r2SCAN+rVV10 with HSE06 band edges gives MoSeTe on WTe2 (remark: this method failed a lab check: barrier for holes) a band offset VBM(bottom layer) − VBM(top layer) of 0.286 eV.
r2SCAN meta-GGA predicts that Mg2ZrIn3 in Cmmm, orthorhombic has a work of adhesion to the (001) face of MgO calculated with the r²SCAN meta-GGA of 0.53 J m⁻², an interfacial energy γ with the (001) surface of MgO calculated using the r2SCAN functional of 1.39 J m⁻² and a wetting ratio on MgO(001) (r2SCAN) of 0.32.
r2SCAN+rVV10 gives fcc Cu(100) with a cubic LiZn(111) overlayer, fit 4 a work of separation per unit area of 2.08 J m⁻², a shortest distance across the interface of 2.25 Å and a work function difference (film minus the substrate) of -1.71 eV.
r2SCAN+rVV10 predicts that orthorhombic Ta3N5(001) with a rhombohedral RbDyO2(10-14) overlayer has a work of separation per unit area of 1.56 J m⁻², a shortest distance across the interface of 1.96 Å and an interface dipole potential step ΔV of -2.55 eV.
r2SCAN+rVV10 predicts that P63/mmc MoS2(0001) on P-3m1 La2O2S(0001) has a work of separation per unit area of 0.398 J m⁻², a shortest distance across the interface of 2.92 Å and an interface dipole potential step ΔV of 0.194 eV.
r2SCAN+rVV10 predicts that tetragonal PbTiO3(210) with an orthorhombic PtGeSe(100) overlayer, fit 2 has a shortest distance across the interface of 1.82 Å and an interface dipole potential step ΔV of 0.748 eV.
r2SCAN+rVV10 gives orthorhombic Ca2SiO4(100) with a cubic SrO(100) overlayer a work of separation per unit area of 0.737 J m⁻², a shortest distance across the interface of 2.29 Å and an interface dipole potential step ΔV of 0.449 eV.
r2SCAN+rVV10 predicts that orthorhombic Ti3B4(001) with a CrB-type TaB(111) overlayer, fit 2 has a work of separation per unit area of 3.41 J m⁻², a shortest distance across the interface of 2.19 Å and a work function difference (film minus the substrate) of 0.499 eV.